Calculated properties

r2SCAN gives Y8CoIn3 (P63mc) a N(EF) of 0.11 per eV per atom. r2SCAN gives Al₂AuHf₂ (C2/m) a N(EF) of 0.36 per eV per atom. r2SCAN predicts that ZrPd2Pt (Cmcm) has a N(EF) of 0.28 per eV per atom. r2SCAN gives AgIr₂B₂ (I4/mmm) a N(EF) of 0.25 per eV per atom. r2SCAN gives Sn₂Pd₃As (Cmc2₁) a N(EF) of 0.31 per eV per atom. r2SCAN predicts that Pd₅Te (C2/m) has a N(EF) of 0.67 per eV per atom. r2SCAN gives Cu5Al (Cmmm) a N(EF) of 0.29 per eV per atom. r2SCAN gives Zn₉LaCa₂ (R3̄m) a N(EF) of 0.42 per eV per atom.